| Compound | Space group | Theory | Density of states within about 0.4 eV of the Fermi level [states/eV per atom] |
|---|---|---|---|
| NbRe3S4Se4 | P3m1 | DFT-PBE | 0.738 |